defect zincblende Si3P4 (+1.5% biaxial (110) strain at constant perpendicular cell length) was studied in PBEsol (remark: doubtful: the gap is so narrow that the bands may be crossed or inverted), where its computed direct gap Eg,dir equals 0.357 eV.

GeSi5 (I-4m2) (-2.4% [001] uniaxial strain) was studied in GFN1-xTB (tight binding), where its computed direct gap Eg,dir equals 0.342 eV.

YGaTe2 (yttrium gallium telluride) (Amm2) was studied in HSEsol, where its computed direct gap Eg,dir equals 0.544 eV.

Within r2SCANh, Hg2AgAlTe4 (mercury silver aluminum telluride) (I-42m) is found to have a computed direct gap Eg,dir of 0.953 eV.

Mg5AsP7 (Cm) was studied in ωB97X, where its computed direct gap Eg,dir equals 5.629 eV.

Within HISS, MnAlSi (manganese aluminum silicide) (I4mm) is found to have a computed direct gap Eg,dir of 3.098 eV, a GH of 172.7 GPa, a Young's modulus (Voigt–Reuss–Hill average) of 405.2 GPa, a stiffness matrix element C11 of 381.8 GPa, a stiffness matrix element C12 of 116.5 GPa and a stiffness matrix element C13 of 132.0 GPa.

Within r2SCAN, YAuOSe (Cmme) is found to have a computed direct gap Eg,dir of 0.875 eV.

Within DD-RSH-CAM, CsRbMg2As2 (cesium rubidium magnesium arsenide) (P4mm) (at the lattice parameters of CsRbMg2P2) is found to have a computed direct gap Eg,dir of 2.302 eV.